DFT results

We ran DFT (r2SCAN) on neutral V(Pt) in ScPtGe [No. 62] and found that its net magnetic moment of the vacancy supercell relative to the pristine supercell is 0.00 Bohr magnetons.
When neutral V(N) in Th₂Fe₂Ge₂N [No. 12] is calculated with DFT (r2SCAN), the net magnetic moment of the vacancy supercell relative to the pristine supercell is 0.05 Bohr magnetons.